Simulation summary

1. interfacial Fe occupying Al or Ga lattice sites in the AlAs/GaAs(001) heterostructure, areal density 1.56 × 10¹⁴ cm⁻²: DFT-r2SCAN E_rel (Ga site, GaAs interior, main interface site = 0) -0.01 eV, energy on the Ga site in the eighth atomic layer of GaAs relative to the main interface site -0.01 eV, E(Ga site, 4th atomic layer of GaAs) − E(main interface site) 0.00 eV, substitutional impurity energy on the gallium site in the second atomic plane of GaAs, referenced to the principal interface site 0.00 eV, total energy with the impurity replacing Al in the first atomic layer of AlAs minus that with it at the main interface site 0.01 eV, E_rel (Al site, AlAs interior, main interface site = 0) 0.04 eV